Crystal & Space group & Case & Functional & Remark & Result \\
\hline
CrB-type niobium monoboride & - & DFT-r2SCAN optimised structure, c0 < a0 < b0 & r2SCAN + spin-orbit coupling & - & vF (Fermi-surface average) 6.91 ×10⁵ m/s \\
bare Cu(111) versus methylated amorphous SiO2 (a model of SiOCH), with 2.8 Si-CH3 and 1.4 OH per nm² & - & initial uptake of isopropoxodimethylaluminium with no inhibitor, precursor at 10 Pa & transition-state theory on optB88-vdW//r2SCAN+rVV10 (no better than guessing on published processes) & r2SCAN+rVV10 missed its lab check on sticking probabilities; first steps on ideal surfaces, not a film's selectivity; one patch of a glass that a learned potential made; the limits are for a further step that takes 1 s or no time; the slab may have a lower form; this approach missed its lab check on selectivity; uptake on Cu(111) may be too high; uptake on SiOCH may be too high & log10 uptake-rate ratio, Cu(111) over SiOCH, at 350 °C (lower bound) -1.3; upper bound for the uptake rate on Cu(111) relative to that on SiOCH, as log10, at 350 °C -0.2 \\
adlayer of acac on Al-terminated θ-CuAl2(001) & - & 1.46 nm² cell, acac: acetylacetonate & r2SCAN+rVV10//rev-vdW-DF2 & not checked against measurements; may be too high, as it was run without spin & average formation energy per adsorbate at a coverage of 0.7 nm⁻², relative to gas-phase CH4, H2O and H2 3.07 eV \\
SiH(CH3)3* on Mo(110) & - & - & rev-vdW-DF2 & this method missed its lab check on binding energies; some starts fell apart, so it may be short-lived & adsorption Gibbs free energy ΔG_ads(T, p) at T = 200 °C and p = 10 Pa, harmonic approximation 0.70 eV; adsorption Gibbs free energy ΔG_ads(T, p) at T = 300 °C and p = 10 Pa, harmonic approximation 0.93 eV; adsorption Gibbs free energy ΔG_ads(T, p) at T = 400 °C and p = 10 Pa, harmonic approximation 1.16 eV \\
amorphous oxide with a metal composition of In:Ga:Zn = 2:3:1 & - & Zn atom (neighbours O at 1.99, 2.01, 2.03 and 2.18 Å; nearest metal Ga at 3.15 Å; 2.03 Å from the defect) at an O vacancy (charge +1; the missing O was bonded to 2 Ga and 1 Zn; nearest metals Ga at 1.8 Å, Zn at 2.0 Å, In at 2.5 Å, Ga at 3.0 Å and Zn at 3.2 Å) & LAK on r2SCAN geometries & not checked against measurements; a learned potential made the glass; it may ionize in a larger cell; the isotropic part lacks core polarization; this form is never the stable one in HSE06 & ⁶⁷Zn Fermi contact coupling constant 62.3 MHz; ⁶⁷Zn hyperfine principal value (smallest in magnitude) 58.0 MHz; intermediate-magnitude principal value of the ⁶⁷Zn hyperfine tensor 59.6 MHz; largest-magnitude ⁶⁷Zn A-tensor principal component 69.2 MHz \\
CuAl & C2/m & (201) face, outer planes as cut: Al/Al/AlCu/Cu3 at depths of 0.0/0.7/0.8/1.5 Å, axes: 12.1 × 4.1 × 6.9 Å & r2SCAN+rVV10//rev-vdW-DF2 & not checked against measurements & surface energy (at mid-range chemical potentials) 1.78 J m-2 \\
decomposition of adsorbed Co(CO)(NO) to adsorbed Co(CO) and adsorbed NO on Co/Si-terminated CoSi2(110) & - & - & rev-vdW-DF2 & - & d(Co–N) at the transition state for the bond being cleaved 2.64 Å; rigid-slab imaginary frequency at the first-order saddle point, given as a positive number 146 cm-1; total net Bader charge of the adsorbed species in the TS geometry -1.67 e; ZPE correction to Ea,fwd -0.01 eV \\
Si27C18O45H54 model of organosilicate glass (SiCOH) with a methyl-to-silicon ratio of 2:3 & - & one NH3 molecule, guest stationary in the most stable position of one cell, its centre 2.44 Å from the nearest atom of the empty glass, nearest guest–host pair H–H at 2.39 Å & r2SCAN+rVV10 & the glass is a bond-switching model & highest harmonic frequency of the guest (host atoms fixed) 3560 cm-1; 2nd highest harmonic frequency from the guest-only partial Hessian 3550 cm-1; 3rd highest harmonic vibrational wavenumber of the guest in the rigid glass 3440 cm-1; 4th highest harmonic eigenfrequency of the guest with the glass immobilised 1650 cm-1; 5th highest harmonic eigenfrequency of the guest with the glass immobilised 1640 cm-1; 6th highest harmonic eigenfrequency of the guest with the glass immobilised 1050 cm-1 \\
gaseous ZrCp2Cl⁺ & - & cation of: chlorobis(cyclopentadienyl)zirconium & ωB97M-V//ωB97X-D3(BJ) & - & ground-state spin multiplicity (2S + 1) 1 \\
CH3CH(CH3)NCH2* on Ni(111) & - & - & RPBE//rev-vdW-DF2 & the same calculation in rev-vdW-DF2 missed its lab check & chemisorption or physisorption energy (negative if bound) -0.12 eV; formation energy referenced to gas-phase CH4, NH3 and H2 4.63 eV \\
gas-phase ligand exchange Ru(C2H5)Cp(CO)2 + SiH3N(CH3)2 → Ru(N(CH3)2)Cp(CO)2 + SiH3CH2CH3 & - & - & ωB97M-V//ωB97X-D3(BJ) & not checked against measurements; part of the path wasn't followed, so the barrier may be higher & ΔH‡(298 K) from separated reactants on the singlet surface 245.9 kJ mol⁻¹ \\
gas-phase dissociation MgEt(NH2) → MgEt + NH2 & - & - & PBE0-D3(BJ)//ωB97X-D3(BJ) & not checked against measurements & 0 K bond dissociation energy 3.34 eV \\
niobium on the boron site in freestanding monolayer h-BN & - & - & r2SCAN+rVV10 & depends on the cell's size; a lower bound, as the guest's own compounds aren't counted; not checked against measurements & E_f (q = 0, B-rich, μ_Nb = μ(bcc Nb)) 6.05 eV; E_f (q = 0, N-rich, μ_Nb = μ(bcc Nb)) 3.36 eV \\
reaction SrF2(g) → SrF(g) + F(g) & - & - & ωB97M-V//ωB97X-D3(BJ) & not checked against measurements & 0 K bond dissociation energy 5.94 eV \\
one Cr atom on a free-standing h-BN monolayer with a four-atom vacancy (one B atom plus its three nearest neighbors removed) & - & at its energetically most favourable site & r2SCAN+rVV10 & - & out-of-plane distance from the center plane of the sheet 0.00 Å; Bader charge on the Cr atom 0.83 e; Hirshfeld moment on Cr 3.98 μB; total magnetic moment 4 μB; shortest Cr-B distance 2.31 Å \\
InGaZnO4 (amorphous, low density, 4.75 g/cm³) & - & O atom (bonded to 2 In and 1 Ga; 3.37 Å from the defect) at an O vacancy (charge +2; the missing O was bonded to 3 In; nearest metals In at 2.3 Å, In at 2.5 Å, In at 2.7 Å, Ga at 3.2 Å and Ga at 3.6 Å) & DFT-r2SCAN & not checked against measurements; a learned potential made the glass; without the cell's charged background, about 0.2 eV higher per unit of positive charge; with the core hole its sign may differ & O 1s binding energy shift in the initial-state approximation, relative to the O mean in the pristine film -0.43 eV; O 1s binding energy shift without final-state effects, relative to the same atom in the absence of the defect 0.14 eV \\
Cl in fcc Cu (at the Σ3 (111)[1-10] coherent twin STGB) & - & substitutional at Cu site, 6.02 solute atoms/nm² & DFT-r2SCAN & the solute's site lies off the boundary plane; the solute changed the boundary's structure; the solute may have parted the grains & minimum Cl-Cu distance 2.28 Å; Bader charge of the Cl solute -0.60 e; normal expansion relative to the clean grain boundary 2.18 Å \\
amorphous oxide with a metal composition of In:Ga:Zn = 1:3:6 & - & O atom (bonded to 2 Ga and 1 Zn; 3.92 Å from the defect) at interstitial H (charge +1; as a hydroxyl; nearest metals Zn at 2.4 Å, Ga at 2.4 Å, Ga at 2.5 Å, Ga at 2.5 Å and Zn at 2.6 Å) & DFT-r2SCAN & such values missed their lab check; a learned potential made the glass; includes a lasting rearrangement of the glass & ¹⁷O quadrupolar coupling constant C_Q 5.07 MHz; EFG asymmetry parameter η 0.58 \\
the gas-phase dissociative ionization e⁻ + CoOBr → CoO + Br⁺ + 2 e⁻ & - & - & CCSD(T)//ωB97X-D3(BJ) & not checked against measurements & thermodynamic energy threshold E_thr at 0 K 15.11 eV \\
addition reaction RuO4 + NH3 → RuO2(NH2O)(OH) in the gas phase & - & - & ωB97M-V//ωB97X-D3(BJ) & not checked against measurements & enthalpy change of the reaction at 298 K -80.6 kJ mol⁻¹; reaction free energy ΔG at 100 °C and 1 bar -35.6 kJ mol⁻¹; reaction free energy ΔG at 200 °C and 1 bar -23.6 kJ mol⁻¹; reaction free energy ΔG at 300 °C and 1 bar -11.8 kJ mol⁻¹; reaction free energy ΔG at 400 °C and 1 bar -0.2 kJ mol⁻¹ \\
gaseous GaF3(NCMe) & - & name: (acetonitrile)trifluorogallium & ωB97M-V//ωB97X-D3(BJ) & - & C(2p) character of the attached electron's orbital at the anion's equilibrium geometry 38 %; N(2p) character of the attached electron's orbital at the anion's equilibrium geometry 35 %; C(2s) character of the attached electron's orbital at the anion's equilibrium geometry 12 %; H(1s) character of the attached electron's orbital at the anion's equilibrium geometry 5 %; residual weight of the relaxed anion's extra-electron orbital after projecting out the occupied free-atom shells 8 %; RMS radius of the excess-electron orbital in the relaxed anion 1.7 Å \\
gas-phase dissociative electron attachment e⁻ + InMe2(OPh) → InMe2 + OPh⁻ & - & - & r2SCAN-D4//ωB97X-D3(BJ) & not checked against measurements & thermodynamic energy threshold E_thr at 0 K 0.55 eV \\
dicopper oxide & Pn-3m & interstitial indium atom (In(i)), most stable configuration on the diffusion path & DFT-r2SCAN & a rival form or path lies close; not checked against measurements & lowest principal elastic dipole moment at charge +1 and EF = Ev (positive sign: defect expands the lattice) 16.2 eV; intermediate principal value of the elastic dipole tensor (positive = expansive) for charge state +1, Fermi level at the VBM 17.5 eV; elastic dipole tensor, max. principal value (q = +1, EF at VBM, > 0 for expansion) 19.4 eV \\
splitting of Zn(OH)(H2O)2-OZn(OH)(H2O)2 at the Zn-O linkage by aqueous HBr etchant (cluster model for IGZO, ITO and other In, Ga, Zn or Sn oxides) & - & extra explicit H2O: 3, etchant: 1 mol/L, preassociated, pathway: metal binds incoming ligand first & ωB97M-V/C-PCM//B3LYP-D4 & this method missed its lab check; includes the metal's uptake of water; the metal may hold too few waters; forms with a further bridge, which can be much lower, were left out & relative Gibbs energy of the pre-reactive complex (25 °C, separated reactants as zero) -76.4 kJ mol⁻¹; TS1 Gibbs energy minus the sum of the isolated reactant Gibbs energies (Zn-Br formation, Zn-O scission, T = 25 °C) -61.7 kJ mol⁻¹; ΔG of the intermediate vs. separated reactants (bond intact, new ligand other than H2O on the metal, 25 °C) -101.6 kJ mol⁻¹; Gibbs energy of the second transition state relative to the separated reactants (Zn-O forms and Zn-O breaks, 25 °C) -72.3 kJ/mol; ΔG of the product complex vs. separated reactants (25 °C) -92.4 kJ mol⁻¹ \\